Calculated properties

Crystal & Space group & System & Theory & Remark & Result \\
\hline
HfSnS$_{2}$Te$_{2}$ & P$\bar{3}$m1, trigonal & v$_{Te}^{0}$, supercell size: 24 atoms, reference: pure elements & HSE06+D3(BJ) & doubtful: it includes the strain energy of another functional's geometry & formation enthalpy 3.70 eV \\
Pt-Ni-Cu-Al compound Pt$_{3}$NiCuAl$_{7}$ & Amm2, orthorhombic & v$_{Pt}^{0}$ (next to 7 Al and 1 Ni), supercell size: 24 atoms, reference: pure elements & mBEEF & doubtful: it includes the strain energy of another functional's geometry & formation enthalpy 3.99 eV \\
La$_{2}$CuSbS$_{5}$ & Ima2, orthorhombic & P$_{Sb}$, site fraction 1/4 & HSE & - & substitution energy 0.28 eV \\
Nb3Te & Pm-3n & Y substituting for Nb, 1 in 24 & HSE & - & density of states within about 0.4 eV of the Fermi energy 0.389 states/eV per atom \\
GaBP2 & Pmc21 & neutral Ga interstitial, 32-atom cell & PBEsol+D3 & doubtful & total magnetization of the cell 0.293 Bohr magnetons; largest atomic spin magnetic moment 0.043 Bohr magnetons \\
CuBC$_{4}$N$_{4}$ & P$\bar{4}$3m, cubic & Sb$_{Cu}$, site fraction 1/4 & GGA-PBEsol & doubtful: the cell isn't fully relaxed & substitution energy 3.15 eV \\
Ti-Ni-Cu compound TiNi$_{2}$Cu & P4/mmm, tetragonal & - & r²SCAN+rVV10 & - & computed bandgap energy 0.00 eV \\
MoSTe & - & Sb$_{Mo}$ (8-fold site) in a sheet, site fraction 1/12 & GGA-PBEsol & - & substitution energy 4.56 eV \\
hafnium niobium molybdenum nitride (Hf$_{2}$Nb$_{3}$MoN$_{6}$) & Amm2, orthorhombic & - & r²SCAN & - & unit cell dimension a 5.575 Å; unit-cell parameter b 3.003 Å; c-axis lattice parameter 15.55 Å; calculated density 10.40 g/cm^3; ⟨d$_{NN}$⟩ 2.193 Å; average distance from Hf to its 6 nearest neighbors 2.255 Å \\
iridium copper oxide (IrCuO$_{4}$) & I4$_{1}$md, tetragonal & - & DFT-LDA & - & density of states within about 0.4 eV of the Fermi energy 0.589 states/eV per atom \\
Ba$_{4}$Sr$_{4}$SiGe$_{3}$ & P$\bar{4}$3m, cubic & - & HSE & - & computed bandgap energy 0.56 eV \\
Ca-Hf-Zr-Ir compound Ca$_{2}$Hf$_{3}$ZrIr$_{4}$ & C222, orthorhombic & - & DFT-LDA & - & atomic volume 20.9 A^3/atom \\